DFT results

Within HSE06, interstitial P in wurtzite BeO (space group P63mc) (in the lowest form on its migration path) (remark: a rival form or path lies close; not checked against measurements) is found to have a ΔV_rel (q = -1, EF = EV) of 25.0 Å^3 and a V_rel (q = -1, EF = CBM) of 17.0 Å^3.